Computed values

| Formula | System | Functional | Remark | Dissociation energy at 0 K [eV] |
|---|---|---|---|---|
| gas-phase dissociation RuH2(CO)⁺ (rearranged) → RuH2⁺ (rearranged) + CO | - | ωB97M-V//ωB97X-D3(BJ) | not checked against measurements; unsure, as CCSD(T) disagrees; a ground state's spin is unsure | 1.57 |
| gas-phase dissociation InMe2(SiCl3)⁺ → InMe2⁺ + SiCl3 | - | ωB97M-V//ωB97X-D3(BJ) | not checked against measurements | 0.44 |
| gas-phase dissociation MoCp(CO)⁺ → MoCp⁺ + CO | - | ωB97M-V//ωB97X-D3(BJ) | not checked against measurements | 1.43 |
| gas-phase dissociation (CF3)2C=CH2⁻ → (CF3)2CCH⁻ + H | parent molecule: hexafluoroisobutene | ωB97M-V//ωB97X-D3(BJ) | not checked against measurements | 2.85 |
| gas-phase dissociation Mg(OH)(OMe)⁺ → Mg(OH) + OCH3⁺ (rearranged) | - | ωB97M-V//ωB97X-D3(BJ) | not checked against measurements | 2.02 |
| gas-phase dissociation AlMe(NMe3)⁺ → Al(NMe3)⁺ + CH3 | - | ωB97M-V//ωB97X-D3(BJ) | not checked against measurements | 1.46 |
| gas-phase elimination of an atomic chlorine anion from SnCl<sub>2</sub>I⁻ to leave SnClI | - | ωB97M-V//ωB97X-D3(BJ) | not checked against measurements | 2.44 |
| gas-phase reaction InHBr<sub>2</sub>⁻ → InBr<sub>2</sub>⁻ + H | - | ωB97M-V//ωB97X-D3(BJ) | not checked against measurements | 1.28 |